Q: What does r2SCAN+rVV10 give for the reaction GaH(g) + H* → GaH2* (insertion in a surface bond) at a surface Al atom on H-covered AlN(0001) surface (θ_H = 0.75 ML, cell area 1.00 nm²)?
A: The length of the newly formed Ga-Al bond in the product is 2.50 Å and the length of the newly formed Ga-H bond in the product is 1.54 Å.